KSbTe2 (R-3m)
functional: PET-OMAD-S+D3(BJ) (machine-learned potential)
formation energy: -0.49 eV per atom

tetragonal TiRh2Al3 (P4/mmm), +1.5% biaxial (001) strain at constant perpendicular cell length
functional: DFT (PBEsol)
lowest optical phonon at the zone centre (negative if imaginary): 110.1 cm⁻¹